Calculated properties

| crystal | symmetry | method | volume [Å³ per atom] |
|---|---|---|---|
| trigonal Zn₂FeScO₅ | P-3m1 | r2SCAN+U | 12 |